DFT results

* free-standing rhombohedral (R3) HfO2(111) slab with 3 cation layers, surfaces labeled by the direction of P in the as-cut film, nothing adsorbed, axes of the 5.1 × 5.1 × 5.1 Å cell: r2SCAN on r2SCAN+rVV10 geometries (remark: not checked against measurements; the film left that phase as it relaxed, and what it became depends on the search) excess energy per surface area (mean of both faces, relative to the crystal) 1.134 J/m², energy relative to the bulk monoclinic (P21/c) phase 723.2 meV per cation, vacuum level at the polarization's positive face minus that at its negative face 0.00 eV
* vacuum-separated Hf0.5Zr0.5O2 (110) slab containing 6 cation planes and constructed from the tetragonal structure (space group P42/nmc), 1 O replaced (2 Cl for each) per 26 Å² surface cell per side, layer-by-layer Hf/Zr ordering, indices of the 3.6 × 3.6 × 5.2 Å bulk cell: one-shot HSE06 on r2SCAN+rVV10 orbitals and geometries (remark: not checked against measurements; the film left that phase as it relaxed, and what it became depends on the search) excess energy per surface area (mean of both faces, relative to the crystal and free HCl and H2O at 0 K) 0.860 J/m², energy relative to the bulk monoclinic (P21/c) phase and free HCl and H2O at 0 K 360.5 meV per cation, energy change from the bare film (per O replaced by 2 Cl, taking up HCl and giving off H2O, negative if favorable) -1.560 eV
* a free-standing (100) film of 4 cation layers cut from tetragonal (P42/nmc) ZrO2, indexed on a 3.6 × 3.6 × 5.2 Å cell, bare: PBEsol on r2SCAN+rVV10 geometries (remark: not checked against measurements; the film left that phase as it relaxed, and what it became depends on the search) excess energy per surface area (mean of both faces, relative to the crystal) 1.092 J/m², energy relative to the bulk monoclinic (P21/c) phase 716.3 meV per cation, magnitude of the difference between its faces' vacuum levels 0.00 eV